When Y3InO6 (Cmc21) is calculated with r2SCAN, the conduction-band density-of-states effective mass is 0.50 m_e, the 300 K effective density of conduction-band states N$_C$ is 8.8e+18 cm^-3, the energy of the next conduction band above the lowest one is 1.68 eV, the m$_h$* is 2.9 m_e, the valence band DOS mass is 7.9 m_e and the valence-band effective DOS at 300 K is 5.6e+20 cm^-3.

We ran r2SCAN on NaAm(CO3)2 (Pmc21) and found that its conduction-band density-of-states effective mass is 8.9 m_e, its 300 K effective density of conduction-band states N$_C$ is 6.6e+20 cm^-3, its CB1–CB2 separation within the CBM spin channel is 0.00 eV, its m$_h$* is 45 m_e, its valence band DOS mass is 20 m_e and its valence-band effective DOS at 300 K is 2.2e+21 cm^-3.

When Ca2Ag3F7 (Cmc21) is calculated with r2SCAN, the conduction-band density-of-states effective mass is 0.70 m_e, the 300 K effective density of conduction-band states N$_C$ is 1.5e+19 cm^-3, the energy of the next conduction band above the lowest one is 1.49 eV, the m$_h$* is 8.2 m_e, the valence band DOS mass is 7.6 m_e and the valence-band effective DOS at 300 K is 5.2e+20 cm^-3.

When CaAcReO6 (P312) is calculated with r2SCAN, the conduction-band density-of-states effective mass is 1.6 m_e, the 300 K effective density of conduction-band states N$_C$ is 5.2e+19 cm^-3, the energy of the next conduction band above the lowest one is 0.30 eV, the m$_h$* is 2.3 m_e, the valence band DOS mass is 2.2 m_e and the valence-band effective DOS at 300 K is 7.9e+19 cm^-3.

When Ga1 Mn2 O6 Zn1 (#1) is calculated with r2SCAN+U, the conduction-band density-of-states effective mass is 1.1 m_e, the 300 K effective density of conduction-band states N$_C$ is 3e+19 cm^-3, the CB1–CB2 separation within the CBM spin channel is 1.18 eV, the energy separation to the opposite-spin conduction band minimum is 2.00 eV, the m$_h$* is 1.1 m_e and the valence band DOS mass is 0.91 m_e.

We ran r2SCAN on Ba3 O9 Pt1 Ru1 Y1 (#12) and found that its conduction-band density-of-states effective mass is 4.2 m_e, its 300 K effective density of conduction-band states N$_C$ is 2.2e+20 cm^-3, its CB1–CB2 separation within the CBM spin channel is 0.24 eV, its m$_h$* is 9.0 m_e, its valence band DOS mass is 7.2 m_e and its valence-band effective DOS at 300 K is 4.9e+20 cm^-3.

We ran r2SCAN+rVV10 on CH$_3$Cl$_3$Te (#14) and found that its conduction-band density-of-states effective mass is 1.4 m_e, its 300 K effective density of conduction-band states N$_C$ is 4.3e+19 cm^-3, its energy of the next conduction band above the lowest one is 0.10 eV, its m$_h$* is 3.2 m_e, its valence band DOS mass is 3.6 m_e and its valence-band effective DOS at 300 K is 1.7e+20 cm^-3.

When Ba1 F7 Ta1 (#14) is calculated with r2SCAN, the conduction-band density-of-states effective mass is 17 m_e, the 300 K effective density of conduction-band states N$_C$ is 1.7e+21 cm^-3, the energy of the next conduction band above the lowest one is 0.00 eV, the m$_h$* is 3.1 m_e, the valence band DOS mass is 9.6 m_e and the valence-band effective DOS at 300 K is 7.5e+20 cm^-3.

When Ca2MgSn3Te6 (C2/m) is calculated with r2SCAN+rVV10, the conduction-band density-of-states effective mass is 1.2 m_e, the 300 K effective density of conduction-band states N$_C$ is 3.3e+19 cm^-3, the energy of the next conduction band above the lowest one is 0.80 eV, the m$_h$* is 0.29 m_e, the valence band DOS mass is 0.27 m_e and the valence-band effective DOS at 300 K is 3.6e+18 cm^-3.

We ran r2SCAN+rVV10 on 2H-TaSe$_2$ and found that its conduction-band density-of-states effective mass is 4.6 m_e, its 300 K effective density of conduction-band states N$_C$ is 2.5e+20 cm^-3, its CB1–CB2 separation within the CBM spin channel is 0.00 eV, its m$_h$* is 1.4 m_e, its valence band DOS mass is 4.7 m_e and its valence-band effective DOS at 300 K is 2.5e+20 cm^-3.

When CuScOS (P4/nmm) is calculated with r2SCAN, the conduction-band density-of-states effective mass is 6.6 m_e, the 300 K effective density of conduction-band states N$_C$ is 4.3e+20 cm^-3, the energy of the next conduction band above the lowest one is 0.00 eV, the m$_h$* is 1.1 m_e, the valence band DOS mass is 3.3 m_e and the valence-band effective DOS at 300 K is 1.5e+20 cm^-3.

We ran r2SCAN on As1 P3 Sn2 Zn2 (#5) and found that its conduction-band density-of-states effective mass is 0.083 m_e, its 300 K effective density of conduction-band states N$_C$ is 6e+17 cm^-3, its energy of the next conduction band above the lowest one is 0.49 eV, its m$_h$* is 0.41 m_e, its valence band DOS mass is 0.79 m_e and its valence-band effective DOS at 300 K is 1.8e+19 cm^-3.

We ran r2SCAN on F5 Pb1 Yb1 (#15) and found that its conduction-band density-of-states effective mass is 32 m_e, its 300 K effective density of conduction-band states N$_C$ is 4.6e+21 cm^-3, its CB1–CB2 separation within the CBM spin channel is 0.00 eV, its energy separation to the opposite-spin conduction band minimum is 3.88 eV, its valence band DOS mass is 23 m_e and its valence-band effective DOS at 300 K is 2.8e+21 cm^-3.

When K3Mg2PdF9 (P-3m1) is calculated with r2SCAN, the conduction-band density-of-states effective mass is 14 m_e, the 300 K effective density of conduction-band states N$_C$ is 1.4e+21 cm^-3, the CB1–CB2 separation within the CBM spin channel is 0.01 eV, the m$_h$* is 7.4 m_e, the valence band DOS mass is 9.1 m_e and the valence-band effective DOS at 300 K is 6.9e+20 cm^-3.

We ran r2SCAN+rVV10 on La7RuCl12 (R-3) and found that its conduction-band density-of-states effective mass is 8.7 m_e, its 300 K effective density of conduction-band states N$_C$ is 6.4e+20 cm^-3, its CB1–CB2 separation within the CBM spin channel is 0.00 eV, its m$_h$* is 5.7 m_e, its valence band DOS mass is 5.7 m_e and its valence-band effective DOS at 300 K is 3.5e+20 cm^-3.

When Cs2 Gd1 Nd1 S4 (#164) is calculated with r2SCAN+rVV10, the conduction-band density-of-states effective mass is 1.2 m_e, the 300 K effective density of conduction-band states N$_C$ is 3.5e+19 cm^-3, the CB1–CB2 separation within the CBM spin channel is 0.01 eV, the m$_h$* is 1.7 m_e, the valence band DOS mass is 4.0 m_e and the valence-band effective DOS at 300 K is 2e+20 cm^-3.

We ran r2SCAN on O8 Os1 P2 Pb1 (#12) and found that its conduction-band density-of-states effective mass is 6.4 m_e, its 300 K effective density of conduction-band states N$_C$ is 4e+20 cm^-3, its CB1–CB2 separation within the CBM spin channel is 0.10 eV, its m$_h$* is 2.2 m_e, its valence band DOS mass is 4.0 m_e and its valence-band effective DOS at 300 K is 2e+20 cm^-3.

When Tl3HoEr2Te6 (C2/m) is calculated with r2SCAN+rVV10, the conduction-band density-of-states effective mass is 2.9 m_e, the 300 K effective density of conduction-band states N$_C$ is 1.2e+20 cm^-3, the energy of the next conduction band above the lowest one is 0.08 eV, the m$_h$* is 0.22 m_e, the valence band DOS mass is 0.22 m_e and the valence-band effective DOS at 300 K is 2.6e+18 cm^-3.

When Am1 I6 Na3 (#5) is calculated with r2SCAN+rVV10, the conduction-band density-of-states effective mass is 9.7 m_e, the 300 K effective density of conduction-band states N$_C$ is 7.5e+20 cm^-3, the CB1–CB2 separation within the CBM spin channel is 2.73 eV, the m$_h$* is 4.5 m_e, the valence band DOS mass is 4.0 m_e and the valence-band effective DOS at 300 K is 2e+20 cm^-3.

We ran r2SCAN+U on F3 Ti1 (#65) and found that its conduction-band density-of-states effective mass is 3.6 m_e, its 300 K effective density of conduction-band states N$_C$ is 1.7e+20 cm^-3, its CB1–CB2 separation within the CBM spin channel is 0.05 eV, its m$_h$* is 7.4 m_e, its valence band DOS mass is 7.1 m_e and its valence-band effective DOS at 300 K is 4.8e+20 cm^-3.

When CH$_8$N$_3$O$_4$PS (#15) is calculated with r2SCAN+rVV10, the conduction-band density-of-states effective mass is 2.6 m_e, the 300 K effective density of conduction-band states N$_C$ is 1e+20 cm^-3, the energy of the next conduction band above the lowest one is 0.41 eV, the m$_h$* is 5.9 m_e, the valence band DOS mass is 6.3 m_e and the valence-band effective DOS at 300 K is 4e+20 cm^-3.

When Li4CrO4 (Cmcm) is calculated with r2SCAN+U, the conduction-band density-of-states effective mass is 3.5 m_e, the 300 K effective density of conduction-band states N$_C$ is 1.6e+20 cm^-3, the CB1–CB2 separation within the CBM spin channel is 0.00 eV, the energy separation to the opposite-spin conduction band minimum is 1.00 eV, the m$_h$* is 3.9 m_e and the valence band DOS mass is 2.9 m_e.

We ran r2SCAN on B1 F4 Rb1 (#63) and found that its conduction-band density-of-states effective mass is 0.63 m_e, its 300 K effective density of conduction-band states N$_C$ is 1.3e+19 cm^-3, its energy of the next conduction band above the lowest one is 2.13 eV, its m$_h$* is 34 m_e, its valence band DOS mass is 40 m_e and its valence-band effective DOS at 300 K is 6.2e+21 cm^-3.

We ran r2SCAN on Ca1 In2 S4 (#63) and found that its conduction-band density-of-states effective mass is 0.71 m_e, its 300 K effective density of conduction-band states N$_C$ is 1.5e+19 cm^-3, its energy of the next conduction band above the lowest one is 1.58 eV, its m$_h$* is 1.5 m_e, its valence band DOS mass is 3.2 m_e and its valence-band effective DOS at 300 K is 1.5e+20 cm^-3.